Calculated properties

Compound & Symmetry & Method & Remark & Result \\
\hline
FrCeAuSe3 & Cmcm & r2SCAN+rVV10 & - & VBM-referenced center of mass of the occupied Se 4p partial DOS -2.16 eV \\
Sr2V(PO4)3 & C2/c & r²SCAN & - & E_above_hull 100 meV/atom; cohesive energy E_c 5.61 eV/atom; density 3.58 g/cc \\
Hf4SnGe & P4/mcc & r²SCAN & - & ħω_p 3.37 eV; rms band velocity at the Fermi level 5.00 ×10⁵ m/s; bulk resistivity × electron mean free path 23.2 ×10⁻¹⁶ Ω m²; plasma frequency along the direction where it is lowest 2.60 eV; largest principal value of ω_p 4.54 eV; product of bulk resistivity and mean free path (ρ_0λ) along the optimal axis 13.8 ×10⁻¹⁶ Ω m² \\
Sc4Ni2RuGa & R-3m & r²SCAN & metallic, and in good metals electrons carry most of the heat & ratio of bulk modulus to shear modulus 2.13; longitudinal acoustic velocity 5.59 km/s; transverse speed of sound 3.01 km/s; average elastic wave velocity v_m 3.36 km/s; θ_Debye 391 K; minimum lattice thermal conductivity κ_min 0.99 W/(m K) \\
Na5YMo4O16 & I41/a & r²SCAN & - & shear modulus 24.1 GPa; Young's modulus (Y) 63.1 GPa; Poisson's ratio σ 0.31; density 3.82 g/cc; incompressibility K 56.0 GPa; universal anisotropy index A^U 0.22 \\
Er2Mn3Si5 & P4/mnc & r²SCAN & - & average imaginary part of the interband relative permittivity (800–2500 nm) 31 \\
SrLa5 & P4/mmm & r²SCAN & - & shortest La–La bond length 3.72 angstrom; shortest Sr–Sr bond length 3.81 angstrom \\
RbLiZn3O4 & Cm & r2SCAN + spin-orbit coupling & - & magnitude of the valence-band spin splitting 0.00 meV; spin splitting Δ_CB 0.00 meV \\